Calculated properties

Crystal, Space group, Case, Functional, Plasma frequency ωp of the free electrons [eV]
Hf2MgN3, Immm, -, "r2SCAN, from the optical spectrum", 5.41
BiLaTe5, Cmcm, -, "r2SCAN+D4, from the optical spectrum", 5.40
ordered CuSiAs1.5P0.5, Pmn21, "wavelength: 633, thickness: 10", "r2SCAN, from the optical spectrum", 3.34
Ca3Sc4O8, P4332, -, "r2SCAN, from the optical spectrum", 2.81
Ca2LiGe6, Amm2, -, "r2SCAN, from the optical spectrum", 5.74
CuMg2Se6, P21/c, -, "r2SCAN+rVV10, from the optical spectrum", 1.94
Ta2Tl3O6, P63/mcm, -, "r2SCAN+rVV10, from the optical spectrum", 5.01
TiZr2S3Br3, Pmmn, "wavelength: 633, thickness: 10", "r2SCAN+rVV10, from the optical spectrum", 2.89